When AbC/AbC-stacked ZrSSe over SnS2 (Se, Zr and S planes from the bottom up) (stacking listed bottom to top, anions in uppercase, layers strained to a common in-plane lattice constant) is calculated with HSE06 on r2SCAN+rVV10 geometries (remark: not checked against measurements), the VBM at Γ relative to the vacuum level above is -6.361 eV, the projected weight of the highest-energy valence band state on layer 1 from the bottom is 0.00 %, the projected weight of the highest-energy valence band state on layer 2 from the bottom is 100 %, the E_CBM(M) − E_vac (top side) is -5.106 eV, the CBM weight on layer 1 from the bottom is 31 % and the CBM weight on layer 2 from the bottom is 69 %.